Within r²SCAN, SnO (dopant: Na, doping density: 10^16.3/cm³, growth: 300 °C at anion share 1) (remark: an upper limit) is found to have a base-10 logarithm of the compensating charge per cubic centimeter of 12.